orthorhombic Mn3Fe (Pmmm), (110) slab / r²SCAN+rVV10 / work function 4.6 eV
wurtz-stannite Cu2MgSiSe4 / ensemble Monte Carlo (on r²SCAN's valleys corrected by HSE06) / fall of the electrons' velocity between the field of its maximum and twice that field 28 % / maximum drift velocity of electrons 1.45 10⁷ cm/s / field at which electrons reach 90% of their maximum velocity 22 kV/cm / electron mobility along the field by Monte Carlo 810 cm²/(V s) / field at the electrons' peak velocity 30 kV/cm / mean energy of electrons at 100 kV/cm 0.438 eV
MgGa2SnN4 (I-42m) / G0W0@r²SCAN (with r²SCAN's spin-orbit coupling added) / calculated least direct gap by G0W0 with spin-orbit coupling 2.66 eV / calculated excess of the least direct gap over the band gap by G0W0 with spin-orbit coupling 0.00 eV
Li2SO4 (P21/c) / r²SCAN+rVV10 / volume 11 Å³/atom
monoclinic KC2O2N5 (P2_1/c), (10-3) slab / DFT-r2SCAN / surface energy 0.1 J/m2
SrMg4Pd (Pmma), (001) surface / DFT-r2SCAN / surface energy 0.7 J/m2
tetragonal La2ZnO4 (P4_2/ncm) / DFT-HSE06 / calculated least direct gap 3.26 eV / calculated band gap with spin-orbit coupling 3.26 eV / density 6.87 g/cm³ / energy above competing phases 89 meV/atom
rhombohedral Pd3C (R-3c) / DFT-r2SCAN / formation energy 0.2 eV/atom
Zr5S2 (C2/c) / r²SCAN, for the best-conducting or the mean polarisation (remark: above a zero of ε1 at 0.52 eV that is too damped to count) / energy of the lowest plasmon for the best-conducting or the mean polarisation 19.25 eV
Zr2P (P-62m) / DFT-r2SCAN / volume 19 Å³/atom
tetragonal Ta4Fe4Si7 (I4/mmm) / DFT-r2SCAN / formation energy -0.5 eV/atom
orthorhombic MoCr2B4 (Immm) / DFT-r2SCAN / reflectance at 58.4 nm by TDDFT 37.9 % / reflectance at 30.4 nm by TDDFT 0.72 % / depth of absorption at 58.4 nm by TDDFT 6.3 nm / depth of absorption at 30.4 nm by TDDFT 18.0 nm
monoclinic InAl2As3 (Cc) / DD-RSH-CAM with spin-orbit coupling / calculated band gap 2.1 eV
huebnerite manganese(II) tungstate / r²SCAN+rVV10 / free path beyond which half of the heat is carried at 300 K by the Boltzmann equation in r2SCAN 26.7 nm / share of the heat-carrying phonons' scattering that is by four-phonon collisions at 300 K by the Boltzmann equation in r2SCAN 4.4 %
monoclinic Ba7Mo4O19 (C2/m) / r²SCANh (remark: without LO-TO splitting) / highest zone-center phonon frequency 846 cm-1
rhombohedral hexalithium uranate (R-3m), temperature: 300, mass of: U, mass: 48.0 / Boltzmann equation in r²SCAN, with U's mass set to 48 / share of the lattice thermal conductivity that is tunnelling between modes at 300 K by the Boltzmann equation in r2SCAN, with one element's mass changed 6.29 % / share of the heat-carrying phonons' scattering that is by four-phonon collisions at 300 K by the Boltzmann equation in r2SCAN, with one element's mass changed 6.9 % / free path beyond which half of the heat is carried at 300 K by the Boltzmann equation in r2SCAN, with one element's mass changed 33.3 nm / lattice thermal conductivity along a at 300 K by the Boltzmann equation in r2SCAN, with one element's mass changed 12.83 W/(m K) / lattice thermal conductivity along b at 300 K by the Boltzmann equation in r2SCAN, with one element's mass changed 12.83 W/(m K) / lattice thermal conductivity along c at 300 K by the Boltzmann equation in r2SCAN, with one element's mass changed 13.31 W/(m K)
tetragonal Ga2GeSe (I-42d) / DFT-r2SCAN / formation energy -0.4 eV/atom
TlCa4O5 (I4/m) / r²SCAN+rVV10 / net magnetic moment 0.0 μB/atom
orthorhombic La3InTe6 (Pnnm) / DFT-r2SCAN / formation energy -1.5 eV/atom
tetragonal Ga4GeSb2Te (I-4), start: r²SCAN, carriers: holes / G0W0@r²SCAN, with spin-orbit coupling where it matters, averaged at 300 K, over all directions / mean hole mass by G0W0 0.294 mₑ
monoclinic Co5Ni3Al18 (Cm), compare: mixture / RPBE against the same mixture relaxed again / energy in RPBE above the mixture of its competing phases 3 meV per atom
Mn5PdS8 (C2/m), temperature: 300 / DFT-r2SCAN (remark: without scattering by electrons or spins; metallic, and in good metals electrons carry most of the heat; the lattice part leaves out scattering by electrons, so may be too high) / lattice thermal conductivity in its best direction at 300 K by the Boltzmann equation in r2SCAN 6.40 W/(m K) / mean lattice thermal conductivity with one isotope of each element at 300 K by the Boltzmann equation in r2SCAN 5.88 W/(m K) / lattice thermal conductivity along a at 300 K by the Boltzmann equation in r2SCAN 5.55 W/(m K) / lattice thermal conductivity along b at 300 K by the Boltzmann equation in r2SCAN 5.64 W/(m K) / lattice thermal conductivity along c at 300 K by the Boltzmann equation in r2SCAN 6.03 W/(m K)
trigonal Y2AuGa3 (P3m1) / DFT-r2SCAN / density 7.79 g/cm³ / energy above competing phases 29 meV/atom / cohesive energy 4.18 eV/atom / states at Fermi level 0.20 per eV per atom
tetragonal CuHg2GaTe4 (I-42m), (001) slab / r²SCAN+rVV10 / ionization energy 4.9 eV
YInSn (Cmcm) / DFT-r2SCAN / volume 26 Å³/atom
orthorhombic cesium tellurate (Pnma), (100) slab / DFT-r2SCAN / surface energy 0.2 J/m2
monoclinic potassium nitrite (Cm) / rev-vdW-DF2 / net magnetic moment 0.0 μB/atom
rhombohedral BaSr2Nb2O8 (R-3m) / DFT-HSE06 / net magnetic moment 0.0 μB/atom
Sc3AsTe2 (R-3m) / r²SCAN+rVV10 / formation energy -1.5 eV/atom
tetragonal Sc4GeS2 (I4/mmm), spin-orbit: if heavy / DFT-r2SCAN / resistivity at 300 K of a square wire 8 nm wide in r2SCAN, with any correction for spin-orbit coupling 54.9 μΩ cm
sulvanite Cu3NbTe4 (P-43m) / r²SCAN+rVV10 / shear modulus 25 GPa / Young's modulus 62 GPa
Cs3Ta(O2)4 (I-42m) / DFT-HSE06 / calculated least direct gap 5.58 eV